r2SCAN run on CsAuZnSe2 (space group Cmme) finished: lowest optical phonon frequency at Γ (imaginary shown as negative) = 40.85 cm-1, orientationally averaged electronic relative permittivity εr,∞ = 5.322, orientationally averaged refractive index in the long-wavelength limit = 2.307
PET-OMAD-S (machine-learned potential) run on rhombohedral PtSe (space group No. 160), +3% biaxial strain in the (0001) plane, other dimensions held finished: lowest optical phonon frequency at Γ (imaginary shown as negative) = 68.14 cm-1
PBEsol run on trigonal Tl₂ZrF₆ (space group No. 164), +2% biaxial strain in the (0001) plane finished: lowest optical phonon frequency at Γ (imaginary shown as negative) = -36.64 cm-1, orientationally averaged electronic relative permittivity εr,∞ = 3.024, orientationally averaged refractive index in the long-wavelength limit = 1.739, signed birefringence (nε − nω) = -0.041
optB88-vdW run on trigonal SrAg₂Se₂ (space group No. 164) finished: lowest optical phonon frequency at Γ (imaginary shown as negative) = 48.97 cm-1